Tetrakis(tert-butoxo)hafnium adsorbed on clean TiN (100) facet (1.78 nm² supercell) was studied in rev-vdW-DF2//r²SCAN+rVV10 (remark: not checked against measurements), where its energy change on adsorption of the intact molecule (negative if bound) equals -2.93 eV.
Within HSE06-D3(BJ)//r²SCAN+rVV10, the reaction O-H* + GaCl3 → O-GaCl2* + HCl at a full inhibitor layer of (dimethylamino)trimethylsilane (bound by SiMe3(NMe2) + H* → SiC3H9* + C2H7N; 2.5 per nm²), less one molecule per cell, on a-HfO₂ slab with 6.7 surface OH per nm² (1.19 nm² supercell) (remark: not checked against measurements; one patch of a glass that a learned potential made) is found to have a ΔEr for forming the adsorbed products from the non-interacting reactants of -1.82 eV and a ΔE, separated reactants → separated products of -1.46 eV.